Simulation summary

We ran DFT-PBEsol on AlScCu₂Se₄ in #42 (remark: doubtful) and found that its hole mass (harmonic mean over directions) is 0.844 m_e.

When a neutral Ta vacancy in Mo₄TaSi₃ in #15 (32-atom cell) is calculated with mBEEF, the density of states within about 0.4 eV of the Fermi level is 0.593 states/eV per atom.

When a 2D sheet of As₂O₃ (arsenic trioxide) in #5 (3 layers) is calculated with BEEF-vdW, the ionization potential is 6.15 eV.

When Ta replacing Ti (8-fold site) in Ru₃WTi₄ in #123 (1 in 16) is calculated with HISS, the density of states within about 0.4 eV of the Fermi level is 0.339 states/eV per atom.

When Ti substituting for Ir in Cr3Ir in Pm-3n (1 in 8) is calculated with optPBE-vdW, the substitution energy is 0.33 eV.

We ran DFT-r2SCAN on Cd replacing Ni in NiLaSrO₄ in #107 (1 in 5) and found that its lattice constant a is 3.875 Å, its lattice constant c is 12.42 Å, its mean distance from the doped site to its 6 nearest neighbours is 2.149 Å and its change in volume per atom is 3.177 %.

When MgY2Cu2 in P4/mbm is calculated with DFT-HSE06, the density of states within about 0.4 eV of the Fermi level is 0.740 states/eV per atom.

When AgAu₄Pd₄(100) surface in #139 (8.4 Å film) is calculated with DFT-r2SCAN, the density of states within about 0.2 eV of the Fermi level is 0.794 states/eV per atom.